First-principles data

We ran DD-PBE0 on HSE06 geometries on Co_C in cubic diamond (carbon) (charge 0, spin 1/2, about C2v symmetry, nucleus: C with 4 C at 1.51 to 1.55 Å, 2.62 Å from the atom with the most spin, mean of 4 alike) and found that its ¹³C Fermi contact term a is 10.3 MHz, its b(¹³C) (where A∥ = a + 2b) is 1.60 MHz and its Voronoi atomic spin population ρ is 0.012 electrons.
We ran PBEsol on HSE06 geometries on Pt on Si's site in 3C-SiC (space group F-43m) (3C polytype, charge -1, spin 3/2, about Td symmetry, nucleus: C with 4 Si at 1.88 to 1.89 Å, 5.66 Å from the atom with the most spin, mean of 4 alike) and found that its ¹³C Fermi contact term a is 2.66 MHz, its b(¹³C) (where A∥ = a + 2b) is 0.05 MHz and its Voronoi atomic spin population ρ is 0.003 electrons.
We ran PBEsol on HSE06 geometries on C on O's site next to Nb on Hf's site in monoclinic HfO2 (space group P21/c) (charge +2, spin 1/2, on the O site with 3 Hf at a mean 2.08 Å, about C1 symmetry, nucleus: C with 1 O at 1.40 Å, 1 Nb at 2.02 Å and 1 Hf at 2.30 Å, part of the defect and with the most spin) and found that its ¹³C Fermi contact term a is 59.8 MHz, its b(¹³C) (where A∥ = a + 2b) is 51.2 MHz and its Voronoi atomic spin population ρ is 0.566 electrons.
When the C_O–W_Hf center in ordered Hf0.5Zr0.5O2 (space group Pc) (polar orthorhombic phase, Hf and Zr in alternate (001) planes, charge -1, spin 1/2, on the O site with 1 Hf and 2 Zr at a mean 2.11 Å, about C1 symmetry, nucleus: C with 1 W at 1.79 Å and 2 Zr at 2.15 to 2.22 Å, part of the defect, 1.79 Å from the atom with the most spin) is calculated with PBEsol on HSE06 geometries, the ¹³C Fermi contact term a is -9.94 MHz, the b(¹³C) (where A∥ = a + 2b) is 3.08 MHz and the Voronoi atomic spin population ρ is -0.032 electrons.